{"formula": "nitrided SiO2 on the (0001) and (000-1) faces of 4H-SiC", "case": "O atom (bonded to 3 Si at 1.75 to 1.76 Å; 4.2 Å from the defect's centre; 3.1 Å into the amorphous SiO2 from the interface at the Si face (0001) of 4H-SiC) at an O vacancy (charge +1; spin moment 1 μB; 5.4 Å into the amorphous SiO2 from the interface at the C face (000-1) of 4H-SiC) in a stack", "xc": "PBEsol ΔSCF on HSE06 geometries", "remark": "atoms' shifts narrowly missed their lab check; one small model of the interface; the carrier is trapped on other atoms nearby", "core-hole screening contribution to the O 1s shift with respect to the same atom in the absence of the defect [eV]": -0.07}
{"formula": "SiO2 on Si3N4", "case": "O atom (bonded to 3 Si at 1.78 to 1.92 Å; 4.4 Å from the defect's centre; 1.7 Å into the amorphous SiO2 from the interface) at an O vacancy (charge +2; 5.2 Å into the amorphous SiO2 from the interface) in a stack", "xc": "PBEsol ΔSCF on HSE06 geometries", "remark": "atoms' shifts narrowly missed their lab check; one small model of the interface", "final-state contribution to the O 1s core-level shift relative to the mean line inside defect-free amorphous SiO2 [eV]": -0.93}
{"formula": "HfO2/SiO2 on a (001)-oriented silicon substrate", "case": "O atom (bonded to 3 Hf at 1.97 to 2.08 Å; 3.0 Å from the defect's centre; 0.6 Å into the amorphous HfO2 from the SiO2/HfO2 interface nearest the channel's upper face) at an O vacancy (charge +2; 1.6 Å into the amorphous HfO2 from the SiO2/HfO2 interface nearest the channel's upper face) in a stack", "xc": "PBEsol ΔSCF on HSE06 geometries", "remark": "atoms' shifts narrowly missed their lab check; one small model of the interface; includes a wider rearrangement of the stack; atoms move off their sites; the defect has rebonded away from its first site; a final state kept from drawing electrons into an empty level; includes this model's interface dipole", "final-state ΔEB of O 1s relative to the mean line in amorphous SiO2 on the channel's upper surface without the defect [eV]": -1.01}
{"formula": "SiO2 on Si(111)", "case": "O atom (bonded to 2 Si at 1.63 to 1.64 Å with an angle of 150°; 0.0 Å from the defect's centre; 4.2 Å into the amorphous SiO2 from the interface) at an O dangling bond (backed by one Si) (charge +1; 4.2 Å into the amorphous SiO2 from the interface) in a stack", "xc": "PBEsol ΔSCF on HSE06 geometries", "remark": "atoms' shifts narrowly missed their lab check; one small model of the interface; atoms move off their sites; the defect has rebonded away from its first site; a final state kept from drawing electrons into an empty level", "core-hole screening contribution to the O 1s shift with respect to the same atom in the absence of the defect [eV]": -0.65}